Computed values

r2SCAN+rVV10 gives the Ag(111)–Mo-terminated MoB₂(0001) interface a work of separation of 3.02 J m⁻², an effective work of adhesion min(W_sep, 2γ_metal) of 2.48 J m⁻², a Young–Dupré contact angle of 0 deg and an equilibrium interfacial distance d0 of 2.32 Å.
r2SCAN+rVV10 with HSE06 band edges gives Pnma TlAgTe(101) on I4/mmm OsAl2(101) a valence-band edge of TlAgTe above that of OsAl₂ of -0.68 eV and a conduction-band edge of TlAgTe above that of OsAl₂ of -0.83 eV.
r2SCAN+rVV10 with HSE06 band edges predicts that the Ag(001)–Ti-terminated PbTiO₃(100) interface has an electron Schottky barrier of 0.74 eV.
dielectric-dependent PBE0 predicts that an a-GaYO₃/3C-SiC stack (remark: a learned potential made the glass; this method failed its lab check) has a calculated forbidden gap width of the dielectric of 5.424 eV.
r2SCAN+rVV10 predicts that the CuZn(110)–MgWO₄(010) interface has an equilibrium interfacial distance d0 of 2.38 Å.
r2SCAN+rVV10 gives a film of P6₃/mmc La(0001) on P6₃/mmc MoSe₂(0001) a shortest film–substrate distance of 3.02 Å and an interfacial dipole shift of -1.07 eV.
r2SCAN+rVV10 with dielectric-dependent hybrid r2SCAN band edges predicts that F4̄3m CdSe(110) with a F4̄3m ZnTe(110) overlayer has a valence-band edge of ZnTe above that of CdSe of 0.93 eV. Experimentally, the interface of ZnTe with CdSe has a valence band offset of 0.7 eV (ZnTe's edge is the higher, derived from conduction offset and gaps).
r2SCAN gives a crystalline CuIr gate electrode on a-HfSiO₄ (remark: a learned potential made the glass; this method failed its lab check) an effective work function of the metal on the dielectric of 4.923 eV.